{"formula": "trigonal Bi2PbMg2", "sg": "P-3m1, No. 164", "xc": "r²SCAN+rVV10", "hole effective mass in the ab plane [m_e]": 0.26, "m_h* along c [m_e]": 0.77}
{"formula": "orthorhombic LiAt·H2O", "sg": "Pmma, No. 51", "xc": "r²SCAN+rVV10", "effective mass of holes in the a direction [m_e]": 0.47, "m_h* along c [m_e]": 0.65, "hole effective mass along b [m_e]": 2.5}